First-principles data

1. CaIrSn3 (space group I4mm): DFT (r2SCAN) computed energy gap 0.0 eV
2. CaBi2F8, (100) film, film thickness ~8 Å, plane indexed on the ordered lattice, H replacing the outermost F atoms: hybrid DFT (HSE06) computed energy gap 3.9 eV
3. CaCoPdGe2 (100) surface (space group I-4m2), 6.1 Å thick: DFT (r2SCAN) (remark: doubtful) maximum local spin moment 1.153 Bohr magnetons
4. Sc5SiTe5 (space group P-1), Se_Te center (site 3 of 3), 1 of 15 replaced: DFT (PBEsol) energy of substitution -0.7 eV
5. LaIrZn (space group P-62m): DFT (PBEsol) cell volume per atom 20 Å^3/atom
6. Sr4TeS3 (space group Pm-3m): PBEsol+D3(BJ) directionally averaged hole effective mass (harmonic mean) 0.394 mₑ, Voigt–Reuss–Hill shear modulus 32.24 GPa, modulus of elasticity (Hill average) 79.98 GPa, maximum phonon frequency at Γ (simulation cell) 207.3 cm-1, ΔH_mix relative to SrTe (Fm-3m) and SrS (Fm-3m) 86.67 meV atom⁻¹, Hill-averaged Poisson ratio 0.240
7. Ga7Te10 (space group R32), Al_Te center (site 1 of 5), 1 of 20 replaced: SevenNet-l3i5 (machine-learned potential) energy of substitution 1.8 eV
8. In5As3Sb2 (100) surface (space group C2/m), 9.3 Å thick: hybrid DFT (HSE06) density of states within about 0.2 eV of the Fermi energy 0.392 states/eV per atom
9. CsCl-type DyAl (110) surface, 10.1 Å thick: MACE-MPA-0 (machine-learned potential) surface energy 1.0 J/m^2
10. HfZr3C2N2 (space group C2/m): SOGGA density of states within about 0.4 eV of the Fermi energy 0.276 states/eV per atom
11. SrScHfPt2, (100) film, about 9 Å thick, with Ir for the outermost Pt: DFT (PBEsol) mean nearest-neighbor separation 2.694 Å, thickness between the outermost atoms 6.832 Å, nearest-neighbour distance from a substitution site to the rest of the slab 2.464 Å
12. Ir2RhAl3 (space group P4/mmm), Al_Ir^× center, vs. pure elements, 24 atoms/cell: r²SCAN+SOC defect formation energy 2.5 eV